## tantalum (Ta) (Im-3m, No. 229), unsupported (100) film with a thickness of 0.5 nm, made, thickness of 3 atomic planes
r2SCAN results
remark: this method missed its lab check on elements' work functions
work function: 3.71 eV

## gaseous TiCl2(OtBu), name: (tert-butoxo)dichlorotitanium
ωB97M-V without VV10//ωB97X-D3(BJ) results
remark: not checked against measurements
isotropic static electronic polarizability: 17.7 Å³